Calculated properties

Task: estimate the LDA result for a neutral vacant carbon site (Va_C) (site 3 of 6) in trigonal SnSi₅C₆ (space group P3m1) (relative to the pure elements, supercell of 48 atoms) (remark: doubtful: it includes the strain energy of another functional's geometry).
Answer: formation energy 3.92 eV

Task: estimate the r²SCAN+D3(BJ) result for neutral carbon in an interstitial position (Cᵢ) in hexagonal ZnAg₃ (space group P6₃/mmc) (in the zinc-rich limit, using a cell of 24 atoms) (remark: doubtful: it includes the strain energy of another functional's geometry).
Answer: formation energy 3.04 eV